Calculated properties

DFT-r2SCAN predicts that YSc₄Ru₅ (space group P4/mmm) has a theoretical band gap of 0.00 eV.
r2SCAN+U+rVV10 gives CsTlFe₂Br₈ (space group P-1) a Fe-projected spin moment magnitude from a calculation with spin-orbit coupling of 3.88 μ_B.
DFT-r2SCAN predicts that CaUP2 (space group R-3m) has an electronic density of states N(EF) with SO coupling of 0.66 per eV per atom.
r2SCAN shifted to the HSE06 gap gives Li₃Mg₂ReO₆ (space group C2/m) a photon energy at which the direct absorption coefficient reaches 10 μm⁻¹ of 1.82 eV and an ideal solar cell efficiency for a 0.5 μm thick absorber with direct absorption only of 14.6 %.